Computed values

monoclinic Sn2Ge3Si7 (Cm), Ga(Ge) defect (next to 2 Ge and 2 Si), 1 out of 9; PBEsol; substitution energy E_sub 0.19 eV
Ni5Al2Ge (C2/m), Cu substituting for Al, 1 in 8; PBEsol; substitution energy E_sub 0.71 eV
rutile VO2, P(O) defect, 1 out of 16; PBEsol; substitution energy E_sub 5.77 eV
cubic InRuBa2O6 (Fm-3m), N(O) defect, 1 out of 18; r2SCAN (remark: not the ground state); substitution energy E_sub 4.13 eV
rhombohedral BiLi2CsBr6 (R-3), Na(Li) defect, 1 out of 6; r2SCAN; substitution energy E_sub -0.11 eV
4Hb-TaSe2 (P63/mmc), Fe(Ta) defect (site 2 of 2), 1 out of 12; r2SCAN+rVV10; substitution energy E_sub 2.21 eV
In4GaAlSb6 (C2), Cd substituting for In (site 2 of 4), 1 in 12; PBEsol; substitution energy E_sub 0.05 eV
tetragonal InPt2Np2 (P4/mbm), Hf(Np) defect, 1 out of 12; PET-OMat-S (machine-learned potential) (remark: not the ground state); substitution energy E_sub -0.81 eV